Simulation summary

La3NTe3 (C2/m), C substituting for N, 1 in 4 / r²SCAN / net spin moment of the cell 1 μB / largest spin moment on one atom 0.276 μB
(001)-oriented Ni2GeSi surface (P21/m), 5.7-Å-thick slab / r²SCAN / density of states within about 0.2 eV of the Fermi level 0.511 states/eV per atom
NbVMo3 (C2/c), W_Mo (next to 7 Mo, 6 Nb and 1 V), sublattice concentration 1/18 / r²SCAN+rVV10 / density of states within about 0.4 eV of the Fermi level 0.594 states/eV per atom
BaPdCuSb2 (P4/nmm) / r²SCAN / computed band gap 0.0 eV
ScMnAlS4 (Imma), neutral Sc_Mn, 28-site supercell / HSE06 (remark: doubtful: the moment doesn't fit the electron count, so bands are partly filled on this k-mesh) / computed widest gap near the Fermi level 0.801 eV / computed gap between filled and empty levels 0.000 eV / net spin moment of the cell 4.75 μB / largest spin moment on one atom 4.520 μB
Fe6CoGe (P4/mmm), neutral Fe_Ge, 32-site supercell / r²SCAN / density of states within about 0.4 eV of the Fermi level 0.466 states/eV per atom / spin polarisation near the Fermi level -31.04 % / net spin moment of the cell 73.62 μB / largest spin moment on one atom 2.879 μB
Ti4AgZn, (110) surface slab, ~8 Å thick, outermost Ag replaced by Li / r²SCAN / computed band gap 0.0 eV
Sn3GeSi2N8 (R3m), neutral Si_N (next to 1 Ge), 28-site supercell / optPBE-vdW (remark: doubtful) / net spin moment of the cell 0.248 μB / largest spin moment on one atom 0.053 μB
InGa5Sb6 (P2), Sn_Ga (site 2 of 3), sublattice concentration 1/10 / r²SCAN+D3(BJ) (remark: doubtful) / substitution energy 1.0 eV
Ba5Ta4O15 (P-3m1), Cd substituting for Ta (3-fold site), 1 in 4 / HSE06 / substitution energy 12.3 eV
(10-11)-oriented BaMg2Ag2Ga2 surface (R-3m), 11.6-Å-thick slab / optB88-vdW / work function 3.7 eV
Nb3B2 (P4/mbm), Cd_Nb (12-fold site), sublattice concentration 1/18 / r²SCAN / density of states within about 0.4 eV of the Fermi level 0.321 states/eV per atom